DFT results

[RPBE//rev-vdW-DF2] atomic H adsorbed on Al/Ni-terminated NiAl(110) precovered with 4.9 Al(CH3) per nm², 1.64 nm² cell (remark: the same calculation in rev-vdW-DF2 missed its lab check on clean surfaces; the clean surface's cell may differ in width): adsorption energy difference from the bare surface (positive if weaker) = 0.17 eV
[RPBE//rev-vdW-DF2] Co(CO)₃(NO) on CO-covered, Si-terminated CoSi₂(111) (CO coverage 3.6 nm⁻²), 1.12 nm² cell (remark: the same calculation in rev-vdW-DF2 missed its lab check on clean surfaces; it binds differently on the clean surface): adsorption energy difference from the bare surface (positive if weaker) = 0.77 eV